bare Mo(110), surface Mo atom (bonded to 10 Mo, and to I of the adsorbate; level with the adsorbate-free surface's top heavy atom; one of 3 alike) beside reacted EtI (split into C2H5 (on Mo) and I (on Mo)), coverage 0.89 per nm²; r2SCAN+rVV10 (remark: other products may be lower); shortest bond length Mo-Mo 2.67 Å; longest bond length Mo-Mo 3.16 Å; bond length Mo-I (to the adsorbate) 2.86 Å